Calculated properties

bare Ru(0001) versus methylated amorphous SiO2 (a model of SiOCH), with 2.8 Si-CH3 and 1.4 OH per nm², initial uptake of (benzene)(1,3-cyclohexadiene)ruthenium with no inhibitor, precursor at 10 Pa; transition-state theory on optB88-vdW//r2SCAN+rVV10 (no better than guessing on published processes) (remark: r2SCAN+rVV10 missed its lab check on sticking probabilities; first steps on ideal surfaces, not a film's selectivity; one patch of a glass that a learned potential made; the limits are for a further step that takes 1 s or no time; the slab may have a lower form; this approach missed its lab check on selectivity; uptake on Ru(0001) may be too high; uptake on SiOCH may be too low); lower limit of log10 r<sub>uptake</sub>(Ru(0001)) − log10 r<sub>uptake</sub>(SiOCH) at 150 °C: 7.2; lower limit of log10 r<sub>uptake</sub>(Ru(0001)) − log10 r<sub>uptake</sub>(SiOCH) at 250 °C: 7.1; lower limit of log10 r<sub>uptake</sub>(Ru(0001)) − log10 r<sub>uptake</sub>(SiOCH) at 350 °C: 6.9; log10(uptake rate on Ru(0001) / uptake rate on SiOCH) at 150 °C, upper limit: 10.0; log10(uptake rate on Ru(0001) / uptake rate on SiOCH) at 250 °C, upper limit: 11.8; log10(uptake rate on Ru(0001) / uptake rate on SiOCH) at 350 °C, upper limit: 13.1